Calculated properties

[r2SCAN+D4] CdZn2S3 (space group Imm2), (100) surface, 5.8 Å film: calculated energy gap = 2.59 eV